Computed values

Q: What does SevenNet-0 (machine-learned potential) give for Sn3STe2 in P-3m1 (remark: without LO-TO splitting)?
A: The highest-frequency Γ mode without LO–TO splitting is 185 cm⁻¹.

Task: estimate the GGA-PBEsol result for HfW in Pm-3m (biaxial ε_∥ = +1.6%, (110) plane) (remark: without LO-TO splitting).
Answer: highest-frequency Γ mode without LO–TO splitting 161 cm⁻¹

Q: What does GGA-PBEsol give for TaNbP2 in Pc (biaxial ε_∥ = -2%, (001) plane) (remark: without LO-TO splitting)?
A: The highest-frequency Γ mode without LO–TO splitting is 435 cm⁻¹.

Q: What does GGA-PBEsol give for HfSi in Cmmm (remark: without LO-TO splitting)?
A: The highest-frequency Γ mode without LO–TO splitting is 319 cm⁻¹.

Task: estimate the GGA-PBE result for L10 NiZn in P4/mmm (remark: without LO-TO splitting).
Answer: highest-frequency Γ mode without LO–TO splitting 249 cm⁻¹

Task: estimate the PBE+D3(BJ) result for CdCl2 in R-3m (+1.5% uniaxial strain parallel to [1-100]) (remark: without LO-TO splitting).
Answer: highest-frequency Γ mode without LO–TO splitting 223 cm⁻¹

Q: What does SevenNet-l3i5 (machine-learned potential) give for Ba2TaTiO6 in Fm-3m (remark: without LO-TO splitting)?
A: The highest-frequency Γ mode without LO–TO splitting is 661 cm⁻¹.

Q: What does GGA-PBEsol give for MgZnSSe in P3m1 (remark: without LO-TO splitting)?
A: The highest-frequency Γ mode without LO–TO splitting is 349 cm⁻¹.